Calculated properties

crystal; symmetry; theory; surface energy per unit area [J/m^2]
AlTa3C(011) surface; Cmcm; r²SCAN; 2.77
Zr5Te4(120) surface; I4/m; r²SCAN; 0.63
Sc2YSb(010) surface; Cmcm; r²SCAN; 0.90
Rh3Ti4(10-10) surface; R-3; r²SCAN; 2.00